Calculated properties

Task: estimate the B2GP-PLYP-D3(BJ)//ωB97X-D3(BJ) result for the gas-phase electron-impact dissociative ionization AsCl2Br + e⁻ → Cl⁺ + AsClBr + 2e⁻ (remark: not checked against measurements).
Answer: thermochemical threshold energy at 0 K 15.96 eV

Q: What does PBE0-D3(BJ)//ωB97X-D3(BJ) give for the gas-phase dissociative electron attachment e⁻ + B(vinyl) → B + C2H3⁻ (remark: not checked against measurements)?
A: The thermochemical threshold energy at 0 K is 3.69 eV.

Task: estimate the ωB97M-V//ωB97X-D3(BJ) result for the gas-phase dissociative ionization e⁻ + Fe(dmbd) → Fe + dmbd⁺ + 2 e⁻ (dmbd: 2,3-dimethylbutadiene) (remark: not checked against measurements).
Answer: thermochemical threshold energy at 0 K 9.04 eV

Task: estimate the CCSD(T)//ωB97X-D3(BJ) result for the process e⁻ + Ga(OH)3 → Ga(OH)2 + OH⁻ (dissociative attachment, gas phase) (remark: not checked against measurements).
Answer: thermochemical threshold energy at 0 K 2.68 eV

Task: estimate the r2SCAN-D4//ωB97X-D3(BJ) result for the gas-phase dissociative electron attachment e⁻ + ZnH(hmds) → ZnH⁻ + hmds (hmds: bis(trimethylsilyl)amido) (remark: not checked against measurements).
Answer: thermochemical threshold energy at 0 K 3.10 eV

Task: estimate the PBE0-D3(BJ)//ωB97X-D3(BJ) result for the gas-phase dissociative ionization e⁻ + SiMe2(OSiMe3)2 → CH3Si(O)(CH3)OSi(CH3)3⁺ (rearranged) + SiMe3 + 2 e⁻ (parent molecule: octamethyltrisiloxane) (remark: not checked against measurements).
Answer: thermochemical threshold energy at 0 K 11.45 eV

Q: What does PBE0-D3(BJ)//ωB97X-D3(BJ) give for the gas-phase dipolar dissociation e⁻ + Ga(CF3) → Ga⁺ + CF3⁻ + e⁻ (remark: not checked against measurements)?
A: The thermochemical threshold energy at 0 K is 7.17 eV.

Q: What does B2GP-PLYP-D3(BJ)//ωB97X-D3(BJ) give for the gas-phase dissociative ionization e⁻ + PhNO2 → Ph⁺ + NO2 + 2 e⁻ (parent molecule: nitrobenzene) (remark: this method's mean absolute error is over its lab check's limit)?
A: The thermochemical threshold energy at 0 K is 11.23 eV.

Q: What does PBE0-D3(BJ)//ωB97X-D3(BJ) give for the gas-phase ion-pair formation e⁻ + CoMe(CO)3 → Co(CO)3⁺ + CH3⁻ + e⁻ (remark: not checked against measurements; a ground state's spin is unsure)?
A: The thermochemical threshold energy at 0 K is 8.85 eV.

Task: estimate the ωB97M-V//ωB97X-D3(BJ) result for ion-pair production in the gas phase (e + SiH2Cl → SiH2⁺ + Cl⁻ + e) (remark: not checked against measurements).
Answer: thermochemical threshold energy at 0 K 9.06 eV

Task: estimate the B2GP-PLYP-D3(BJ)//ωB97X-D3(BJ) result for the gas-phase dissociative electron attachment e⁻ + V(OMe)2 → V(OMe) + OCH3⁻ (remark: not checked against measurements).
Answer: thermochemical threshold energy at 0 K 3.45 eV

Task: estimate the PBE0-D3(BJ)//ωB97X-D3(BJ) result for the gas-phase ion-pair formation e⁻ + GaF(NH2) → Ga(NH2)⁺ + F⁻ + e⁻ (remark: not checked against measurements).
Answer: thermochemical threshold energy at 0 K 8.70 eV